Simulation summary

With RPBE, we obtain for an interstitial C atom at the commensurate interface between the Si-terminated (111) surfaces of CoSi2 and 3C-SiC (solute coverage 1 atom per 1.10 nm², 9:13 coincidence cell, 13.9° rotation, SiC strained 1.5% and 1.5%) (remark: not checked against measurements; an idealized interface, with no sites tried inside the SiC; it's nearly two separate defects in one place) a segregation energy from its most stable form, which pushes one Co off its site into an interstice, in bulk CoSi2 (negative if bound) (most stable site) of -1.95 eV.

Calculations on interstitial B at the coincidence interface of Si-terminated CoSi2(111) with two sheets of graphene (one solute atom per 1.10 nm², matched at 3:7 surface cells, rotated by 10.9°, graphene strained by 0.1% and 0.1%) with r2SCAN+rVV10 (remark: not checked against measurements; an idealized interface, with no sites tried inside the graphene; it's nearly two separate defects in one place) yield a segregation energy from its most stable form, which pushes one Co off its site into an interstice, in bulk CoSi2 (negative if bound) (most stable site) of -0.67 eV.

With r2SCAN meta-GGA, we obtain for interstitial F in the coincidence interface between N-terminated WC-type TaN(0001) and Si-terminated CoSi2(111) (most stable interstitial site that displaces no host atom, one solute atom per 0.86 nm², matched at 7:12 surface cells, rotated by 10.9°, TaN strained by -2.2% and -2.2%) (remark: not checked against measurements; an idealized interface, with no sites tried inside the TaN; a lower structure may exist; the clean interface may be only metastable) a segregation energy from its most stable form, which pushes one Co off its site into an interstice, in bulk CoSi2 (negative if bound) of -0.74 eV.